Simulation summary

[optB88-vdW//rev-vdW-DF2] the reaction Mo(NH3)F3* → MoF3* + NH3* on Mo/N-terminated β-Mo2N(001) (remark: this method puts whole depositions too far uphill; the program warned about an electronic state): ΔE_r (each adsorbed species calculated separately) = -0.04 eV
[ωB97M-V/SMD//B3LYP-D4] aqueous-phase oxidation of Si(OH)3-SiH3 (a model cluster for silicon) by HO2⁻ at the Si-Si bond, multistep oxidation pathway, [etchant] = 1 M, without additional explicit water (remark: this method missed its lab check; the change with temperature is unreliable; with so few waters the separated reactants lie too high, so the etchant seems too reactive): largest free energy barrier at 80 °C measured from the reactants or any preceding minimum = 31.8 kJ/mol, common logarithm of the transition-state theory (TST) rate per bond per second in 1 molar etchant at 80 °C = 8.2
[r2SCAN ΔSCF] orthorhombic Hf0.5Zr0.5O2 between W(001) electrodes with 6.0 more O per nm², O atom (bonded to 1 W at 1.85 Å and 1 Hf at 1.95 Å with an angle of 127°; 2.7 Å from the defect's centre; 1.5 Å into the orthorhombic Hf0.5Zr0.5O2 from the electrode's outer plane that the polarization points away from) at F on O's site (1.9 Å into the orthorhombic Hf0.5Zr0.5O2 from the electrode's outer plane that the polarization points away from) in a stack (remark: atoms' shifts narrowly missed their lab check; one small model of the interface; the stack has a lower, rebuilt form; the oxide's binding energies are probably too high): O 1s BE (vs. E_F, calibrated to one measured line) = 530.30 eV
[r2SCAN meta-GGA] amorphous form of InGaZnO4, O atom (bonded to 1 In and 2 Zn; 3.01 Å from the defect) at an O vacancy (charge 0; the missing O was bonded to 2 In, 1 Ga and 1 Zn; nearest metals Ga at 1.4 Å, In at 2.0 Å, Zn at 2.5 Å, In at 2.7 Å and Zn at 3.2 Å) (remark: not checked against measurements; a learned potential made the glass; with the core hole its sign may differ): initial-state O 1s binding energy relative to the average for oxygen in the defect-free film = -0.39 eV, O 1s binding energy shift in the initial-state approximation, relative to the same atom without the defect = 0.29 eV
[r2SCAN meta-GGA] monoclinic Ga2O3 (C2/m), β-gallia-type structure, axes b < c < a, β = 104°, in hydrostatic tension: three times the bulk modulus (3B) = 545 GPa
[ωB97M-V//ωB97X-D3(BJ)] AlH(CH3)2···BH2CH3 product complex formed by gas-phase ligand exchange between Al(CH3)3 and BH3, calculated as a singlet (remark: not checked against measurements): H − H(separated reactants) at 298 K = -154.0 kJ/mol
[scalar-relativistic ωB97M-V] isolated As⁰–Bi⁰ atom pair, lowest state found, E(AB) − E(A) − E(B) (remark: not checked against measurements): interaction energy ΔE_int at 0.35 Å = 9425.0 eV, interaction energy ΔE_int at 0.4 Å = 6518.8 eV, interaction energy ΔE_int at 0.45 Å = 4608.1 eV, interaction energy ΔE_int at 0.5 Å = 3287.5 eV, interaction energy ΔE_int at 0.6 Å = 1764.7 eV, interaction energy ΔE_int at 0.7 Å = 1023.9 eV
[rev-vdW-DF2 with spin-orbit coupling] 5-layer stack of WS2 in AbA CaC AcA CaC AcA stacking, anion positions in capital letters, lowest atomic plane first (remark: not checked against measurements): conduction band minimum at 0.53 of the way along Γ–K relative to the top vacuum level = -4.363 eV, fraction of the CBM state localized on layer 1 from the bottom = 9 %, fraction of the CBM state localized on layer 2 from the bottom = 32 %, fraction of the CBM state localized on layer 3 from the bottom = 21 %, fraction of the CBM state localized on layer 4 from the bottom = 32 %, fraction of the CBM state localized on layer 5 from the bottom = 6 %
[vdW-DF2] CH2 adsorption complex on clean Mo(110), molecular adsorption, coverage 0.89 nm⁻² (remark: the same calculation in r2SCAN+rVV10 missed its lab check): adsorbate binding energy E_b (more negative = stronger binding) = -4.14 eV
[RPBE//r2SCAN+rVV10] α-quartz SiO2(0001) with 9.7 geminal silanols per nm², etch step (*O)SiCl3 + HCl(g) + H2O(g) → *OH + H2O(g) + SiCl4(g) (HCl breaking the last Si-O back bond, with H2O as the proton's relay; once the site has reacted with 1 HCl), 1.44 nm² cell (remark: r2SCAN+rVV10 missed its lab check on barriers): ΔE‡ measured from the separated reactants = 1.18 eV, E_a,rev (from an intermediate) = 2.62 eV, overall barrier height (greatest energy of any state above any preceding one, desorption steps included) = 1.60 eV
[rev-vdW-DF2] C2H4 adsorbed on bare RuAl(110), coverage 1.00 per nm², intact: shortest interfacial C-Ru bond, adsorbate C to substrate Ru = 2.16 Å
[G0W0@r2SCAN + r2SCAN relaxation energies] cubic C (Fd-3m), substitutional Sc (remark: less sure for a partly filled d or f shell; a charge may not be stable; an unsure finite-size correction; the host's gap may be too narrow; a doubtful quasiparticle; not converged with the cell's size; not checked against measurements): trap level E_t − E_v (+1/+2) = 0.27 eV
[r2SCAN-D4//PBE0-D3(BJ)] gas-phase reaction Ta(nBu)Cl4 → TaHCl4 + C4H8, C4H8: 1-butene (remark: not checked against measurements): enthalpy of reaction at 298 K = 118.4 kJ/mol
[r2SCAN+rVV10] Ge:ZrO2, tetragonal P42/nmc, 3.12% cation-site substitution with 3.12% O-site vacancies that are not charge-compensated, relaxed lattice parameters and positions (zero stress), one Zr31GeO62 SQS, no configurational averaging: effective coordination number (ECN) of Ge = 2.3, average bond length l_av of Ge = 2.057 Å, effective coordination number (ECN) of Zr = 6.5, average bond length l_av of Zr = 2.147 Å, effective coordination number (ECN) of O = 3.3, average bond length l_av of O = 2.148 Å
[LAK] tetragonal LaAg2Si2 (I4/mmm), r2SCAN-optimized geometry: mean Fermi velocity v_F = 7.94 ×10⁵ m/s
[LDA on r2SCAN geometries] cubic CoAl (Pm-3m), 1/2[1-11](110) slip, ε_zz = −3% (z ∥ plane normal), enthalpy at the corresponding fixed σ_zz (remark: not checked against measurements): γ_us (normal and lateral relaxation) = 1587 mJ/m²